Calculations on SiTe (Cmc21) with HSE06 with spin-orbit coupling where it matters, at 300 K yield a valence-band DOS effective mass m_d* from HSE06 of 1.25 m₀.
Calculations on HgAg2SiSeS3 (Cm, monoclinic) with HSE06 with spin-orbit coupling where it matters, at 300 K yield a valence-band DOS effective mass m_d* from HSE06 of 2.23 m₀.
Calculations on PtAsP (P2_13, cubic) with HSE06 with spin-orbit coupling where it matters, at 300 K yield a valence-band DOS effective mass m_d* from HSE06 of 0.87 m₀.
With HSE06 with spin-orbit coupling where it matters, at 300 K, we obtain for cubic BAs a valence-band DOS effective mass m_d* from HSE06 of 0.55 m₀.
With HSE06 with spin-orbit coupling where it matters, at 300 K, we obtain for chalcopyrite MgSnAs2 (I-42d) a valence-band DOS effective mass m_d* from HSE06 of 0.48 m₀.
With HSE06 with spin-orbit coupling where it matters, at 300 K, we obtain for rocksaline MoMgN2 a valence-band DOS effective mass m_d* from HSE06 of 0.47 m₀.
With HSE06 with spin-orbit coupling where it matters, at 300 K, we obtain for Cd2CaP2 (P-3m1, trigonal) a valence-band DOS effective mass m_d* from HSE06 of 0.70 m₀.
With HSE06 with spin-orbit coupling where it matters, at 300 K, we obtain for MgGeP2 (I-42d) a valence-band DOS effective mass m_d* from HSE06 of 0.43 m₀.